wurtzite GaN (space group P6₃mc), magnesium-phosphorus pair (Mg_Ga–P_N), charge 0, spin 1/2, about C3v symmetry, nucleus: Ga with 3 N at 1.92 to 1.95 Å and 1 P at 2.23 Å, 2.23 Å from the atom with the most spin, mean of 3 alike
functional: HSE06
spin density integrated over the atom's Voronoi cell: 0.010 electrons
s contribution to the site's PAW-sphere spin magnetisation: -0.002 electrons
integrated d spin density inside the atomic PAW sphere: 0.006 electrons